First-principles data

amorphous InGaZnO$_4$ with a low mass density of 5.53 g cm⁻³, Zn atom (neighbours O at 1.85, 1.90 and 1.93 Å; nearest metal Ga at 3.01 Å; 2.41 Å from the defect) at an O vacancy holding one H (charge 0; as H on metal; the missing O was bonded to 2 In and 1 Zn; nearest metals In at 1.9 Å, In at 2.3 Å, Zn at 2.4 Å, In at 3.2 Å and Zn at 3.3 Å) by HSE06 on r2SCAN geometries (remark: not checked against measurements; a learned potential made the glass; the isotropic part lacks core polarization; this form is never the stable one in HSE06) => isotropic HFCC of ⁶⁷Zn 2.0 MHz, zinc-67 principal hyperfine parameter A of smallest magnitude 0.5 MHz, principal value of A(⁶⁷Zn) with the second-largest magnitude 1.2 MHz, ⁶⁷Zn hyperfine principal value (largest in magnitude) 4.3 MHz